According to TM, cubic Ir3Hf (space group Pm-3m) (pressurized to 2 GPa) has a near-Fermi-level density of states (DOS, window half-width ≈ 0.2 eV) of 0.668 states/eV per atom and an average Fermi velocity of 5.006 10⁵ m/s.
According to r2SCAN meta-GGA, Pd2NiSn (space group Fm-3m) (on the lattice of Pd2AgSn) has a near-Fermi-level density of states (DOS, window half-width ≈ 0.2 eV) of 0.780 states/eV per atom, an average Fermi velocity of 4.418 10⁵ m/s, a spin polarization ratio near the Fermi energy of -43.21 % and a maximum local spin moment of 0.575 μ_B.
According to BEEF-vdW, hexagonal AlCuLu (space group P63/mmc) has a near-Fermi-level density of states (DOS, window half-width ≈ 0.2 eV) of 0.586 states/eV per atom.
At the DFT-LDA level, SrNiAuZn (space group R3m) shows a near-Fermi-level density of states (DOS, window half-width ≈ 0.2 eV) of 0.452 states/eV per atom and an average Fermi velocity of 5.438 10⁵ m/s.
According to optPBE-vdW, BaIn2AgZn (space group I4mm) has a near-Fermi-level density of states (DOS, window half-width ≈ 0.2 eV) of 0.566 states/eV per atom.
According to DFT (PBEsol), cubic AlRu3 (space group Fm-3m) has a near-Fermi-level density of states (DOS, window half-width ≈ 0.2 eV) of 0.955 states/eV per atom, an average Fermi velocity of 2.181 10⁵ m/s, a spin polarization ratio near the Fermi energy of -3.39 % and a maximum local spin moment of 0.872 μ_B.
At the optPBE-vdW level, tetragonal W3Ge (space group P4/mmm) shows a near-Fermi-level density of states (DOS, window half-width ≈ 0.2 eV) of 0.838 states/eV per atom and an average Fermi velocity of 4.431 10⁵ m/s.
At the r²SCAN+SOC level, Na2CuAsTe4 (space group I-42m) shows a near-Fermi-level density of states (DOS, window half-width ≈ 0.2 eV) of 0.445 states/eV per atom.
According to vdW-DF3-opt1, rhombohedral MoTa2N3 (space group R32) has a near-Fermi-level density of states (DOS, window half-width ≈ 0.2 eV) of 0.392 states/eV per atom.
At the HSE06 hybrid DFT level, tetragonal PbAg3Ba (space group I4mm) shows a near-Fermi-level density of states (DOS, window half-width ≈ 0.2 eV) of 0.400 states/eV per atom.
At the WC level, cubic CuPd2Zn (space group Fm-3m) (under biaxial strain of -1.6% in the (110) plane) shows a near-Fermi-level density of states (DOS, window half-width ≈ 0.2 eV) of 0.174 states/eV per atom and an average Fermi velocity of 9.506 10⁵ m/s.
According to WC, monoclinic AgCsAsCl6 (space group C2) (+1% axial strain along [001] at fixed cross-section) (remark: doubtful: the average over energy may be far from the value at the Fermi level itself, and can even change the other way) has a near-Fermi-level density of states (DOS, window half-width ≈ 0.2 eV) of 0.580 states/eV per atom.